α-cristobalite SiO2(101) with 4.9 single silanols per nm², Zr atom (in C6H20HfN3O3Zr; bonded to 2 O and 3 N) of the adsorbed product of the step Hf-O-H* + Zr(NMe2)4 → Hf-O-Zr(NMe2)3* + HNMe2 (earlier: HfCl4 binds at O-H and loses Cl as HCl, then H2O replaces the grafted group's Cl with OH, releasing HCl (three times)), coverage 0.61 per nm² by r²SCAN ΔSCF on r²SCAN+rVV10 geometries (remark: its lab check passed, but had no case like this; its calibration, in a metal, may not carry over; the product may have lower forms; less sure for a transition metal in a compound) => zirconium 3d5/2 ionisation energy referred to the adsorbate-free surface's vacuum level after calibration against a single measured line 185.92 eV
pristine monoclinic ZrO₂(1̄11), surface Zr atom (bonded to 6 O, and to Cl of the adsorbate; 1.4 Å below the adsorbate-free surface's top heavy atom; one of 2 alike) beside reacted AlCl3 (split into AlCl2 (on O and Zr) and Cl (on Zr)), adsorbed at a surface density of 0.75 × 10¹⁴ per cm² by HSE06 ΔSCF on r²SCAN+rVV10 geometries (remark: its lab check passed, but had no case like this; its calibration, in a metal, may not carry over; other products may be lower; less sure for a transition metal in a compound) => zirconium 3d5/2 ionisation energy referred to the adsorbate-free surface's vacuum level after calibration against a single measured line 186.78 eV